Q: What does B2GP-PLYP-D3(BJ)//ωB97X-D3(BJ) give for InCl(NH2) → InCl + NH2 (gas phase) (remark: not checked against measurements)?
A: The bond dissociation energy at 0 K is 0.85 eV.

Q: What does CCSD(T)//ωB97X-D3(BJ) give for WOCl3 → WCl3 + O (gas phase) (remark: not checked against measurements; some of this molecule's thresholds have a large triples correction)?
A: The bond dissociation energy at 0 K is 7.06 eV.

Task: estimate the B2GP-PLYP-D3(BJ)//ωB97X-D3(BJ) result for BH2(NH2) → BH2 + NH2 (gas phase) (remark: not checked against measurements).
Answer: bond dissociation energy at 0 K 5.96 eV

Task: estimate the B2GP-PLYP-D3(BJ)//ωB97X-D3(BJ) result for the gas-phase dissociation V(OMe) → V + OCH3 (remark: not checked against measurements; a ground state's spin is unsure).
Answer: bond dissociation energy at 0 K 3.74 eV